hydroxylated (-111) face of monoclinic-phase HfO₂ bearing 2.3 terminal and 2.3 bridging OH groups per square nanometer, C atom (in a molecule with no bond to the surface; bonded to 3 C and Ru; one of 2 alike) of intact adsorbed Ru(EtCp)2, θ = 0.76 nm⁻² by r²SCAN on r²SCAN+rVV10 geometries => ground-state Bader charge of C -0.07 e, final-state partial charge on C from Bader analysis, including the charge of the core hole -1.17 e, Bader electrons gained by the adsorbate upon core-hole creation (overestimates the charge transfer) 0.08
pristine Cu(111), C atom (in C2H6N; bonded to 3 H and N; one of 2 alike) of the adsorbed product of the step Ta(NMe2)5 → Ta(NMe2)4* + NMe2*, θ = 1.14 nm⁻² by r²SCAN on r²SCAN+rVV10 geometries (remark: the product may have lower forms) => ground-state Bader charge of C 0.38 e, max–min spread in initial-state C 1s chemical shifts among like atoms 0.10 eV